| formula | symmetry | case | measured | method | formation energy per atom [eV/atom] |
|---|---|---|---|---|---|
| CaThSe2 | No. 160 | - | - | r2SCAN | -1.95 |
| SrGa | No. 194 | spin polarisation off | - | r2SCAN | -0.38 |
| Li2AgUO4 | No. 139 | - | - | r2SCAN+U | -2.36 |
| Zr2Cd | No. 139 | - | - | r2SCAN | -0.13 |
| OsP | No. 62 | - | - | r2SCAN | -0.23 |
| LaB2N2 | No. 65 | - | - | r2SCAN | -1.22 |
| KAsSe2 | C2/c | - | - | r2SCAN+rVV10 | -0.68 |
| Sc2Se3 | No. 160 | - | - | r2SCAN | -1.90 |
| HfAsI | No. 156 | - | - | r2SCAN+D4 | -0.84 |
| SnAsBr | No. 156 | - | - | r2SCAN+rVV10 | -0.35 |
| NaZn(OH)3 | No. 106 | - | - | r2SCAN | -1.37 |
| BeWO4 | No. 216 | - | - | r2SCAN | -2.49 |
| AcGaO3 | Imma | - | - | HSE06 | -2.78 |
| LaLuHg2 | Fm-3m | - | - | PBE | -0.46 |
| NaCu3P | No. 129 | spin polarisation off | - | r2SCAN+rVV10 | -0.19 |
| ZrCl4 | No. 14 | - | ZrCl4 (P2/c): formation enthalpy -980.52 kJ/mol, or -2.0325 eV/atom (polycrystal, 298.15 K, chlorination calorimetry) | r2SCAN+rVV10 | -2.09 |